4H-SiC (P63mc, no. 186), Al(Si)–B(Si) center, 4H polytype, charge -1, spin 1/2, on the hexagonal site of Si and the quasi-cubic site of Si, about Cs symmetry, nucleus: C with 1 B at 1.60 Å, 2 Si at 1.86 to 1.87 Å and 1 Al at 2.02 Å, 3.19 Å from the atom with the most spin / PBEsol on HSE06 geometries / isotropic ¹³C hyperfine coupling constant 11.9 MHz / ¹³C anisotropic hyperfine parameter b (A∥ = a + 2b) 6.75 MHz / atomic spin population (Voronoi partitioning) 0.068 electrons
Cl2 oxidation of the Si–H bond in Si(OSiH3)3-H in water (cluster model of native oxide on Si), one-step oxidation pathway at c_etchant = 1 M, model with 3 additional explicit H₂O / ωB97M-V/SMD//B3LYP-D4 (remark: this method missed its lab check) / gas-phase electronic component of the free-energy barrier at 25 °C -5.3 kJ mol⁻¹ / continuum solvation contribution to ΔG‡ at 25 °C -7.4 kJ mol⁻¹ / zero-point energy contribution to the Gibbs free energy of activation at 25 °C 6.6 kJ mol⁻¹ / thermal enthalpy contribution to the Gibbs free energy of activation at 25 °C 0.2 kJ mol⁻¹ / -TΔS term in the Gibbs free energy barrier at 25 °C 57.6 kJ mol⁻¹
amorphous In-Ga-O with In:Ga = 2:1, Ga atom (neighbours O at 1.80, 1.80, 1.86 and 1.88 Å; nearest metal In at 2.91 Å; 2.94 Å from the defect) at an O vacancy (charge +2; the missing O was bonded to 1 In and 2 Ga; nearest metals Ga at 2.6 Å, In at 2.7 Å, In at 2.9 Å, Ga at 2.9 Å and Ga at 3.5 Å) / r²SCAN (remark: not checked against measurements; a learned potential made the glass; includes a lasting rearrangement of the glass; without the cell's charged background, about 0.2 eV higher per unit of positive charge; with the core hole its sign may differ) / initial-state Ga 1s core-level shift (CLS) from the mean Ga binding energy in the defect-free film -0.23 eV / initial-state chemical shift of the Ga 1s XPS binding energy from the same atom's defect-free value -0.41 eV
amorphous Ga-Zn-O with Ga:Zn = 1:2, O atom (bonded to 1 Ga and 3 Zn; to 1 Ga and 2 Zn without the defect; 2.97 Å from the defect) at an O vacancy (charge 0; the missing O was bonded to 1 Ga and 2 Zn; nearest metals Zn at 1.3 Å, Ga at 1.6 Å, Zn at 1.7 Å, Zn at 3.4 Å and Ga at 3.5 Å) / r²SCAN (remark: not checked against measurements; a learned potential made the glass; with the core hole its sign may differ) / initial-state O 1s core-level shift (CLS) from the mean O binding energy in the defect-free film -0.14 eV / initial-state chemical shift of the O 1s XPS binding energy from the same atom's defect-free value -0.12 eV
Ni at the Σ27 (115)[1-10] symmetric tilt grain boundary in fcc Cu, substituting for Cu, 1.0 solute atoms per nm² / PBEsol + Landauer transport (remark: the same calculation in r2SCAN missed its lab check on pure metals' clean boundaries; may depend on the cell's size; the solute hardly binds there; the solute's site lies off the boundary plane; may not be converged; the boundary changed form in its last relaxation) / segregation-induced change in GB specific resistance 0.010 fΩ m² / specific resistance (resistance × area) 0.131 fΩ m² / mean electron reflection probability 12.9 % / conductance per area from the Landauer formula 0.9862 ×10¹⁵ S/m²
HfO2 (monoclinic, (010) orientation) between TiN(001) electrode layers, Hf atom (bonded to 6 O at 1.97 to 2.48 Å and 1 N at 2.54 Å; bonded to the added O; 2.6 Å into the monoclinic HfO2(010) from the electrode's outer plane) at interstitial O (4.1 Å into the monoclinic HfO2(010) from the electrode's outer plane) in a stack / PBEsol ΔSCF on r2SCAN geometries (remark: atoms' shifts narrowly missed their lab check; one small model of the interface; the stack has a lower, rebuilt form; includes a wider rearrangement of the stack; atoms move off their sites; the oxide's binding energies are probably too high) / offset of the solid's Fermi-referenced Hf 4f binding energy from the vacuum-referenced Hf 4f ionization energy of gaseous HfF4 -8.47 eV
β-Si3N4(0001) with 6.0 NH2 and 6.0 NH per nm², N atom (in a molecule with no bond to the surface; bonded to N and C) of intact adsorbed benzotriazole, coverage 0.67 per nm² / r2SCAN on r2SCAN+rVV10 geometries / ground-state QTAIM charge of N -0.59 e
α-cristobalite SiO2(101) with 4.9 single silanols per nm², band of the O-H stretch of OH bonded to Ru (one mode per cell) at the reacting site after the step O-Ru(C5H5)* + H2O + H2O → O-Ru(OH)* + CpH + H2O (earlier: RuCp2 binds at O-H and loses Cp as CpH), 1.6 nm² cell / r2SCAN+rVV10 (remark: not checked against measurements; the product may have lower forms) / per-cell infrared absorption intensity for light polarized normal to the surface 11 km/mol